crystal  space group  functional  remark  ΔH_mix relative to AgInTe2 (I-42d) and AgGaTe2 (I-42d) [meV per atom]
Ag2InGaTe4  I-4  LAK  doubtful: it includes the strain energy of another functional's geometry  1.556